GFN1-xTB (tight binding) run on NaTi2O4 (Fd-3m) finished: mean density of states in a window of roughly ±0.4 eV centred on E_F = 0.720 states/eV per atom
r²SCAN+D3(BJ) run on MoRh₂ (#62), (100)-oriented surface, d_slab = 7.1 Å finished: calculated band gap = 0.00 eV; vs expt.: bulk MoRh2 (ε, hexagonal, P63/mmc): band gap 0 eV (a metal, no gap)